DFT results

## aqueous-phase hydrolysis of the Si-O linkage by H$_3$O⁺ in the Si(OSiH$_3$)F$_2$-OSiH$_3$ cluster representing SiO$_2$, plus 6 explicit H2O, etchant conc. 1 M, proceeding associatively
ωB97M-V/SMD//B3LYP-D4 results
remark: this method missed its lab check; the change with temperature is unreliable; probably too high, as the hydronium must stay beside the bond
overall free-energy barrier ΔG‡ (80 °C, largest climb from the reactants or any earlier minimum): 68.8 kJ mol⁻¹
log10 of the Eyring rate constant per bond (s⁻¹) at 80 °C and 1 M etchant: 2.7
overall free-energy barrier ΔG‡ (160 °C, largest climb from the reactants or any earlier minimum): 87.2 kJ mol⁻¹
log10 of the Eyring rate constant per bond (s⁻¹) at 160 °C and 1 M etchant: 2.4